Calculated properties

Compound & System & Functional & Remark & Log10 of the reaction probability per collision from the gas (300 °C, if the layer doesn't block it) \\
\hline
the reaction HCOOH* → HCOO* + H* on Ru(0001) precovered with 1.3 dmbd per nm² & 1.59 nm² cell, dmbd: 2,3-dimethylbutadiene & harmonic transition-state theory on r2SCAN+rVV10//rev-vdW-DF2 & the same calculation in rev-vdW-DF2 missed its lab check on clean surfaces' barriers; any barrier to entering the layer is left out & 0.0 \\
reaction AlH3(N(CH3)3)* → AlH3* + N(CH3)3* on Ir(111) precovered with 2.5 Me-amd per nm² & 1.61 nm² cell, Me-amd: N,N'-dimethylacetamidinate & harmonic transition-state theory on rev-vdW-DF2 & this method missed its lab check on clean surfaces' barriers; the barrier may be too high, as the path starts above the reactants' lowest state; may be too fast, as any rise to the separated fragments isn't counted & 0.0 \\
reaction Rh(cod)(Cp)* → Rh(cyclo[CCH2CH2CHCHCH2CH2CH])(Cp)* + H* on Rh(211) precovered with 1.1 (Cp) per nm² & 1.78 nm² cell, cod: 1,5-cyclooctadiene & harmonic transition-state theory on optB88-vdW//rev-vdW-DF2 & the same calculation in rev-vdW-DF2 missed its lab check on clean surfaces' barriers; may be too fast, as any rise to the separated fragments isn't counted & 0.0 \\
surface reaction HCOOH(ad) → CHOH(ad) + O(ad) on ethylbenzene-modified Mo(321) (1.2 molecules nm⁻²) & 1.67 nm² cell, PhEt: ethylbenzene & harmonic transition-state theory on optB88-vdW//rev-vdW-DF2 & the same calculation in rev-vdW-DF2 missed its lab check on clean surfaces' barriers; any barrier to entering the layer is left out & 0.0 \\